DFT results

Q: What does ωB97M-V//r²SCAN+rVV10 give for HfCl4 adsorbed on a full inhibitor layer of butanal (bound by butanal → C4H8O*; 0.9 per nm²) on amorphous Si$_{3}$N$_{4}$ with 4.3 NH$_{2}$ and 4.3 NH per 100 Å² of surface (1.16 nm² cell) (remark: not checked against measurements; one patch of a glass that a learned potential made; the slab has a lower form)?
A: The non-dissociative adsorption energy (negative if bound) is -2.06 eV.

Q: What does rev-vdW-DF2//r²SCAN+rVV10 give for MoCl5 adsorbed on a full inhibitor layer of 1-octanethiol (bound by OctSH + OH* → C8H17S* + H2O; 4.5 per nm²) on a-Al$_{2}$O$_{3}$ slab with 7.2 surface OH per nm² (1.11 nm² cell) (remark: not checked against measurements; one patch of a glass that a learned potential made; the slab has a lower form)?
A: The non-dissociative adsorption energy (negative if bound) is -0.45 eV.

Task: estimate the rev-vdW-DF2//r²SCAN+rVV10 result for dicarbonyl(cyclopentadienyl)cobalt adsorbed on bare Ru(0001) slab (1.01 nm² cell) (remark: this method missed its lab check on desorption).
Answer: non-dissociative adsorption energy (negative if bound) -3.34 eV

Task: estimate the optB88-vdW//r²SCAN+rVV10 result for ZrCl4 adsorbed on a full inhibitor layer of (dimethylamino)trimethylsilane (bound by SiMe3(NMe2) + H* → SiC3H9* + C2H7N; 2.8 per nm²) on amorphous SiO2 with 4.1 OH per nm² (1.45 nm² cell) (remark: not checked against measurements; one patch of a glass that a learned potential made; the slab has a lower form).
Answer: non-dissociative adsorption energy (negative if bound) -0.69 eV

Task: estimate the optB88-vdW//r²SCAN+rVV10 result for tetrakis(dimethylamido)hafnium adsorbed on a full inhibitor layer of trimethoxy(propyl)silane (bound by Si(nPr)(OMe)3 → SiC5H13O2* + CH2O* + ½ H2; 2.0 per nm²) on bare W(110) slab (1.48 nm² cell) (remark: not checked against measurements; the inhibitors move aside, over an unknown barrier).
Answer: non-dissociative adsorption energy (negative if bound) -1.10 eV

Q: What does r²SCAN+rVV10 give for MoCl5 adsorbed on TiN(111), with a full layer of NH in the places of the next N (0.93 nm² cell) (remark: not checked against measurements; crowded by its periodic images; the adsorbed molecule is an ion)?
A: The non-dissociative adsorption energy (negative if bound) is -2.46 eV.